Computed values

Compound, System, Method, Remark, Result
amorphous Ga-Zn oxide (Ga:Zn = 5:1), "O atom (of a hydroxyl; neighbours Ga at 1.85 Å (which has 4 O), Zn at 2.13 Å (5 O); H at 0.981 Å; 0.98 Å from the defect) at interstitial H (charge -1; as a hydroxyl; nearest metals Ga at 2.3 Å, Ga at 2.5 Å, Ga at 2.6 Å, Zn at 2.7 Å and Ga at 2.9 Å)", r2SCAN, such values missed their lab check; a learned potential made the glass; metals trap two of the electrons, quadrupole coupling C_Q of ¹⁷O 6.43 MHz; field-gradient asymmetry η 0.40
"indium gallium oxide (amorphous, 1 In per 5 Ga)", "O atom (bonded to 1 In and 2 Ga at 1.83 to 2.07 Å), pristine, quenched model 3", HSE06 on r²SCAN geometries, such values missed their lab check; a learned potential made the glass, quadrupole coupling C_Q of ¹⁷O 6.16 MHz
"In-Ga-Zn oxide (amorphous, 1:2:1 metal atomic ratio)", "O atom (bonded to 1 Ga and 2 Zn at 1.82 to 1.93 Å) (the lower in coupling of 2 such), pristine, quenched model 6", HSE06 on r²SCAN geometries, such values missed their lab check; a learned potential made the glass, quadrupole coupling C_Q of ¹⁷O 4.93 MHz
"indium zinc oxide (amorphous, 5 In per 1 Zn)", "O atom (bonded to 3 In and 1 Zn; 2.75 Å from the defect) at an O vacancy (charge +2; the missing O was bonded to 2 In and 1 Zn; nearest metals Zn at 2.3 Å, In at 2.3 Å, In at 2.5 Å, Zn at 3.0 Å and Zn at 3.1 Å)", HSE06 on r²SCAN geometries, such values missed their lab check; a learned potential made the glass, quadrupole coupling C_Q of ¹⁷O 2.73 MHz
amorphous In-Ga-Zn oxide (In:Ga:Zn = 2:3:1), "O atom (bonded to 2 In and 1 Ga; 3.58 Å from the defect) at interstitial H (charge +1; as a hydroxyl; nearest metals Zn at 2.3 Å, Zn at 2.4 Å, Ga at 2.4 Å, Ga at 2.5 Å and In at 3.0 Å)", HSE06 on r²SCAN geometries, such values missed their lab check; a learned potential made the glass, quadrupole coupling C_Q of ¹⁷O 5.64 MHz
"In-Ga-Zn oxide (amorphous, 5:1:6 metal atomic ratio)", "O atom (bonded to 3 In; 3.03 Å from the defect) at an O vacancy (charge +2; the missing O was bonded to 3 In; nearest metals In at 2.1 Å, In at 2.3 Å, In at 2.4 Å, In at 3.0 Å and In at 3.2 Å)", HSE06 on r²SCAN geometries, such values missed their lab check; a learned potential made the glass, quadrupole coupling C_Q of ¹⁷O 6.14 MHz
amorphous In-Ga-Zn oxide (In:Ga:Zn = 4:2:3), "O atom (bonded to 2 In, 1 Ga and 1 Zn; 3.08 Å from the defect) at an O vacancy with one H 2.2 Å away (charge -1; as H on metal; the missing O was bonded to 1 In, 1 Ga and 2 Zn; the metals nearest to the vacant site are Zn at 1.4 Å, Ga at 1.5 Å, Zn at 2.0 Å, In at 2.4 Å and Zn at 3.4 Å)", r2SCAN, "such values missed their lab check; a learned potential made the glass; it may ionize in a larger cell; metals trap two of the electrons, and in HSE06 such forms are almost never as stable as charge +1", quadrupole coupling C_Q of ¹⁷O -2.03 MHz; field-gradient asymmetry η 0.82
"In-Ga-Zn oxide (amorphous, 2:1:2 metal atomic ratio)", "O atom (bonded to 1 Ga and 3 Zn; 2.91 Å from the defect) at an O vacancy with one H 3.5 Å away (charge -1; as H on metal; the missing O was bonded to 1 In, 1 Ga and 1 Zn; the metals nearest to the vacant site are Zn at 1.7 Å, In at 1.9 Å, In at 2.4 Å, Zn at 3.3 Å and In at 3.4 Å)", r2SCAN, "such values missed their lab check; a learned potential made the glass; it may ionize in a larger cell; metals trap two of the electrons, and in HSE06 such forms are almost never as stable as charge +1", quadrupole coupling C_Q of ¹⁷O -3.17 MHz; field-gradient asymmetry η 0.62
"In-Ga-Zn oxide (amorphous, 1:1:2 metal atomic ratio)", "O atom (bonded to 1 In, 1 Ga and 2 Zn; 2.68 Å from the defect) at an O vacancy (charge +2; the missing O was bonded to 1 In, 1 Ga and 1 Zn; nearest metals In at 2.2 Å, Ga at 2.3 Å, Zn at 2.4 Å, Zn at 3.2 Å and Zn at 3.3 Å)", LAK on r²SCAN geometries, such values missed their lab check; a learned potential made the glass, quadrupole coupling C_Q of ¹⁷O -2.38 MHz
"indium zinc oxide (amorphous, 1 In per 1 Zn)", "O atom (of a hydroxyl; neighbours Zn at 1.99 Å (which has 4 O), Zn at 2.02 Å (5 O), Zn at 2.08 Å (4 O); H at 0.985 Å; 0.99 Å from the defect) at interstitial H (charge -1; as a hydroxyl; nearest metals In at 2.2 Å, Zn at 2.3 Å, Zn at 2.3 Å, Zn at 2.5 Å and Zn at 2.8 Å)", LAK on r²SCAN geometries, "such values missed their lab check; a learned potential made the glass; it may ionize in a larger cell; metals trap two of the electrons, and in HSE06 such forms are almost never as stable as charge +1", quadrupole coupling C_Q of ¹⁷O -5.53 MHz; field-gradient asymmetry η 0.26
"gallium zinc oxide (amorphous, 1 Ga per 5 Zn)", "O atom (bonded to 2 Ga and 1 Zn; 3.20 Å from the defect) at an O vacancy holding two H (charge +2; as one H on metal and a hydroxyl; the missing O was bonded to 4 Zn; nearest metals Zn at 1.9 Å, Zn at 2.0 Å, Zn at 2.4 Å, Zn at 2.7 Å and Zn at 3.5 Å)", LAK on r²SCAN geometries, such values missed their lab check; a learned potential made the glass, quadrupole coupling C_Q of ¹⁷O 4.10 MHz
"indium zinc oxide (amorphous, 1 In per 5 Zn)", "O atom (bonded to 1 In and 4 Zn at 2.01 to 2.31 Å), pristine, quenched model 5", HSE06 on r²SCAN geometries, such values missed their lab check; a learned potential made the glass, quadrupole coupling C_Q of ¹⁷O 2.44 MHz
"indium zinc oxide (amorphous, 1 In per 2 Zn)", "O atom (bonded to 4 Zn at 1.94 to 2.01 Å), pristine, quenched model 5", HSE06 on r²SCAN geometries, such values missed their lab check; a learned potential made the glass, quadrupole coupling C_Q of ¹⁷O 2.13 MHz
a-InGaZnO4 model prepared by cooling at 270 K/ps, "O atom (bonded to 2 In, 1 Ga and 1 Zn; to 1 In and 3 Zn without the defect; 2.76 Å from the defect) at an O vacancy with one H 3.5 Å away (charge -1; as H on metal; the missing O was bonded to 1 In and 3 Zn; the metals nearest to the vacant site are In at 1.6 Å, In at 1.8 Å, Zn at 2.0 Å, Zn at 3.6 Å and In at 3.9 Å)", HSE06 on r²SCAN geometries, "such values missed their lab check; a learned potential made the glass; metals trap two of the electrons, and in HSE06 such forms are almost never as stable as charge +1; includes a lasting rearrangement of the glass", quadrupole coupling C_Q of ¹⁷O 3.30 MHz
"indium gallium oxide (amorphous, 2 In per 1 Ga)", "O atom (bonded to 2 In and 2 Ga; 2.65 Å from the defect) at interstitial H (charge -1; as H on metal; nearest metals In at 1.8 Å, Ga at 2.5 Å, Ga at 2.8 Å, Ga at 2.9 Å and Ga at 3.0 Å)", LAK on r²SCAN geometries, such values missed their lab check; a learned potential made the glass; usually not the lowest form at this charge; includes a lasting rearrangement of the glass, quadrupole coupling C_Q of ¹⁷O -3.66 MHz
"indium gallium oxide (amorphous, 1 In per 1 Ga)", "O atom (bonded to 3 Ga at 1.85 to 1.95 Å), pristine, quenched model 7", HSE06 on r²SCAN geometries, such values missed their lab check; a learned potential made the glass, quadrupole coupling C_Q of ¹⁷O 7.34 MHz
amorphous In-Ga-Zn oxide (In:Ga:Zn = 3:2:1), "O atom (bonded to 2 In and 1 Ga; 3.00 Å from the defect) at an O vacancy (charge +2; the missing O was bonded to 4 In; nearest metals In at 2.3 Å, In at 2.5 Å, In at 2.6 Å, In at 2.9 Å and In at 3.2 Å)", LAK on r²SCAN geometries, such values missed their lab check; a learned potential made the glass, quadrupole coupling C_Q of ¹⁷O 4.00 MHz
"indium zinc oxide (amorphous, 2 In per 1 Zn)", "O atom (bonded to 3 In and 1 Zn; 3.08 Å from the defect) at an O vacancy holding one H (charge -1; as H on metal; the missing O was bonded to 3 In; nearest metals In at 1.8 Å, In at 2.1 Å, In at 2.7 Å, In at 3.5 Å and In at 3.6 Å)", LAK on r²SCAN geometries, "such values missed their lab check; a learned potential made the glass; it may ionize in a larger cell; metals trap two of the electrons, and in HSE06 such forms are almost never as stable as charge +1", quadrupole coupling C_Q of ¹⁷O -1.83 MHz
amorphous Ga-Zn oxide (Ga:Zn = 1:1), "O atom (bonded to 2 Ga at 1.82 to 1.83 Å), defect-free, quenched sample 8", r2SCAN, "such values missed their lab check; a learned potential made the glass; the sign means little, as η is near 1", quadrupole coupling C_Q of ¹⁷O -4.85 MHz; field-gradient asymmetry η 0.95
amorphous In-Ga oxide (In:Ga = 1:2), "O atom (bonded to 2 In and 2 Ga; 3.76 Å from the defect) at interstitial H (charge +1; as a hydroxyl; nearest metals Ga at 2.3 Å, Ga at 2.4 Å, In at 2.8 Å, Ga at 3.0 Å and Ga at 3.0 Å)", r2SCAN, such values missed their lab check; a learned potential made the glass, quadrupole coupling C_Q of ¹⁷O 3.09 MHz; field-gradient asymmetry η 0.23
"In-Ga-Zn oxide (amorphous, 3:1:1 metal atomic ratio)", "O atom (bonded to 3 In and 1 Ga; 2.59 Å from the defect) at an O vacancy with one H 2.8 Å away (charge -1; as H on metal; the missing O was bonded to 3 In and 1 Ga; the metals nearest to the vacant site are Ga at 1.4 Å, In at 2.0 Å, In at 2.5 Å, In at 3.6 Å and Ga at 3.9 Å)", r2SCAN, "such values missed their lab check; a learned potential made the glass; metals trap two of the electrons, and in HSE06 such forms are almost never as stable as charge +1", quadrupole coupling C_Q of ¹⁷O 2.80 MHz; field-gradient asymmetry η 0.37
"gallium zinc oxide (amorphous, 2 Ga per 1 Zn)", "O atom (bonded to 3 Ga; 3.51 Å from the defect) at an O vacancy (charge 0; the missing O was bonded to 3 Ga; nearest metals Ga at 1.4 Å, Ga at 1.9 Å, Ga at 2.7 Å, Zn at 3.2 Å and Ga at 3.5 Å)", LAK on r²SCAN geometries, such values missed their lab check; a learned potential made the glass, quadrupole coupling C_Q of ¹⁷O 4.07 MHz
"In-Ga-Zn oxide (amorphous, 2:1:1 metal atomic ratio)", "O atom (bonded to 2 In and 1 Zn; to 3 In and 1 Zn without the defect; 2.74 Å from the defect) at an O vacancy holding one H (charge -1; as H on metal; the missing O was bonded to 3 In and 1 Zn; nearest metals Zn at 1.7 Å, In at 1.9 Å, In at 2.0 Å, In at 2.4 Å and Ga at 3.7 Å)", LAK on r²SCAN geometries, "such values missed their lab check; a learned potential made the glass; it may ionize in a larger cell; metals trap two of the electrons, and in HSE06 such forms are almost never as stable as charge +1", quadrupole coupling C_Q of ¹⁷O 4.59 MHz
"In-Ga-Zn oxide (amorphous, 2:1:3 metal atomic ratio)", "O atom (bonded to 2 Ga and 1 Zn; 1.63 Å from the defect) at an O vacancy holding two H (charge +2; as one H on metal and a hydroxyl; the missing O was bonded to 1 Ga and 3 Zn; nearest metals Zn at 1.9 Å, Zn at 2.0 Å, Zn at 2.3 Å, Ga at 3.1 Å and Zn at 3.4 Å)", r2SCAN, such values missed their lab check; a learned potential made the glass, quadrupole coupling C_Q of ¹⁷O 3.79 MHz; field-gradient asymmetry η 0.57
amorphous Ga2O3, "O atom (bonded to 4 Ga; 3.14 Å from the defect) at interstitial H (charge +1; as a hydroxyl; nearest metals Ga at 2.3 Å, Ga at 2.6 Å, Ga at 2.7 Å, Ga at 2.7 Å and Ga at 2.9 Å)", HSE06 on r²SCAN geometries, such values missed their lab check; a learned potential made the glass, quadrupole coupling C_Q of ¹⁷O 1.64 MHz
amorphous In2O3, "O atom (bonded to 4 In; 3.91 Å from the defect) at interstitial H (charge +1; as a hydroxyl; nearest metals In at 2.5 Å, In at 2.6 Å, In at 2.7 Å, In at 2.8 Å and In at 2.9 Å)", LAK on r²SCAN geometries, "such values missed their lab check; a learned potential made the glass; the sign means little, as η is near 1", quadrupole coupling C_Q of ¹⁷O -1.53 MHz
amorphous In-Ga-Zn oxide (In:Ga:Zn = 1:3:2), "O atom (bonded to 2 Ga and 1 Zn at 1.82 to 1.97 Å), defect-free, quenched sample 6", r2SCAN, such values missed their lab check; a learned potential made the glass, quadrupole coupling C_Q of ¹⁷O 5.68 MHz; field-gradient asymmetry η 0.54
amorphous In-Zn oxide (In:Zn = 1:3), "O atom (bonded to 1 In and 3 Zn; 3.32 Å from the defect) at interstitial H (charge +1; as a hydroxyl; nearest metals Zn at 2.3 Å, Zn at 2.4 Å, In at 2.7 Å, Zn at 2.9 Å and Zn at 3.2 Å)", LAK on r²SCAN geometries, such values missed their lab check; a learned potential made the glass; includes a lasting rearrangement of the glass, quadrupole coupling C_Q of ¹⁷O -2.35 MHz
amorphous In-Ga-Zn oxide (In:Ga:Zn = 4:1:1), "O atom (bonded to 1 In, 1 Ga and 1 Zn; 2.83 Å from the defect) at an O vacancy holding two H (charge +2; as one H on metal and a hydroxyl; the missing O was bonded to 3 In and 1 Zn; nearest metals In at 2.1 Å, In at 2.3 Å, Zn at 2.3 Å, In at 2.6 Å and Ga at 3.3 Å)", LAK on r²SCAN geometries, such values missed their lab check; a learned potential made the glass, quadrupole coupling C_Q of ¹⁷O 4.51 MHz
amorphous In-Ga-Zn oxide (In:Ga:Zn = 1:4:1), "O atom (bonded to 2 Ga and 1 Zn at 1.87 to 1.90 Å), defect-free, quenched sample 5", r2SCAN, such values missed their lab check; a learned potential made the glass, quadrupole coupling C_Q of ¹⁷O 6.78 MHz; field-gradient asymmetry η 0.21